Simulation summary

## TiTa2O6(O2) (F222)
DFT (r2SCAN) results
mean voltage with Li down to 0.05 V: 1.04 V
capacity for Li down to 0.05 V: 764 mAh/g
change of volume with Li down to 0.05 V: 80 %

## ZrS3 (P21/m)
r2SCAN+rVV10 results
mean voltage with Li down to 0.05 V: 1.31 V
capacity for Li down to 0.05 V: 858 mAh/g
change of volume with Li down to 0.05 V: 91 %

## Nb3S4 (C2/m)
r2SCAN+rVV10 results
mean voltage with Li down to 0.05 V: 1.12 V
capacity for Li down to 0.05 V: 527 mAh/g
change of volume with Li down to 0.05 V: 89 %